[PBEsol+DMFT] Sr2RhAuC [P4/mmm]: largest long-lived d-shell local moment in the paramagnetic state = 0.045 μ_B, largest instantaneous d-electron local moment = 1.093 μ_B, quasiparticle mass renormalisation = 1.018
[HSE12] Th₂S₂SeH₂, bismuth-for-selenium substitution in a sheet, substituted fraction x = 1/4 (remark: doubtful: differences from other cells or methods may come from unequal k-meshes, smearings or other settings): calculated largest gap near E_F = 2.318 eV, calculated electronic gap between occupied and empty levels = 0.646 eV
[PBEsol] iridium boride (IrB₃) [P-6m2], neutral boron vacancy defect (6-fold site), 72-atom supercell, Ir-rich conditions (remark: doubtful): defect formation energy = 0.4 eV
[SevenNet-l3i5+D3(BJ) (machine-learned potential)] pyrite-type GeN₂ [Pa-3], lithium-for-germanium substitution, substituted fraction x = 1/8: substitutional energy = -0.4 eV
[PBEsol] AlBSb₂ [I-42d]: mixing energy relative to AlSb and BSb in the P42/mnm structure = 177.3 meV/atom
[PBEsol] titanium chromium aluminum nitride (Ti₄CrAlN₂) [P-6m2], (11-20) slab, film thickness 5.9 Å (remark: doubtful): E_surf = 2.3 J/m^2
[vdW-DF-cx] KGeO₆I [P312], neutral oxygen vacancy defect, vs. pure elements, 27 atoms/cell (remark: doubtful: it includes the strain energy of another functional's geometry): defect formation energy = 0.9 eV
[r2SCAN+rVV10] intermetallic CrCo(001) [Pmma], film thickness 17.2 Å: DOS near E_F (about ±0.2 eV) = 1.061 states/eV per atom
[N12-SX] intermetallic SrTiPt₂Al [I-4m2], neutral strontium vacancy defect, supercell size: 25 atoms: DOS near E_F (about ±0.4 eV) = 0.629 states/eV per atom
[PBEsol] intermetallic Co₂Ni(110) [I4/mmm], film thickness 6.9 Å: mean nearest-neighbour distance = 2.377 Å, film thickness (nucleus to nucleus) = 5.093 Å, minimum atomic pair distance r_min = 2.364 Å
[vdW-DF2] cadmium mercury oxide (Cd₂HgO₃) [R-3m], (11-20) slab, film thickness 3.4 Å: IP = 5.5 eV
[PET-OMAD-S (machine-learned potential)] intermetallic Sc₃Pd₂PtSn₃ [P-6]: elastic Debye temperature θ_D = 297.1 K
[HSE06] Hf₃BSe₃(010) [P2₁/m], film thickness 7.1 Å: IP = 4.3 eV
[MS2] intermetallic HfTiMn₄ [F-43m] (remark: doubtful): DOS near E_F (about ±0.4 eV) = 0.662 states/eV per atom, spin polarization near E_F = -3.95 %, highest spin magnetic moment among all atomic sites = 1.057 μ_B
[LDA] scandium aluminum germanide (Sc₂Al₃Ge₂) [C2/m], (100) slab, film thickness 14.4 Å (remark: doubtful: it includes the strain energy of another functional's geometry): E_surf = 1.4 J/m^2
[MS-PBEl] intermetallic HfZr₄Zn [P4/mmm]: DOS near E_F (about ±0.2 eV) = 1.286 states/eV per atom
[r2SCAN] In2Ga2PAs3 [P1]: unit cell dimension a = 4.123 Å, unit-cell parameter b = 7.168 Å, unit cell dimension c = 13.65 Å
[PBEsol] Pb4Sn4S4Te3Se [Cm]: E_f = -0.4 eV/atom
[r2SCAN+SOC] distrontium copper trioxide (Sr₂CuO₃) [Immm], tantalum-for-copper substitution, substituted fraction x = 1/5: DOS near E_F (about ±0.4 eV) = 0.159 states/eV per atom
[N12] sodium calcium cobalt hydride (NaCaCoH₆) [F-43m], neutral calcium vacancy defect, vs. pure elements, 36 atoms/cell: defect formation energy = 6.9 eV
[HSE06] Cd₃MgS₃Se(010) [Cm], film thickness 8.3 Å: calculated min. direct gap = 2.898 eV
[PBEsol] titanium tantalum niobium nitride (Ti₂TaNbN₄) [I4/mmm], (100) slab, film thickness 4.3 Å: DOS near E_F (about ±0.2 eV) = 0.696 states/eV per atom
[PBEsol] niobium tungsten titanium oxide (Nb₂WTiO₈) [Cmmm], (010) slab, film thickness 6.9 Å: DOS near E_F (about ±0.2 eV) = 0.718 states/eV per atom
[PET-MAD-S 1.6 (machine-learned potential)] orthorhombic VCaO₃ [Pnma], sodium-for-vanadium substitution, substituted fraction x = 1/8: substitutional energy = 2.7 eV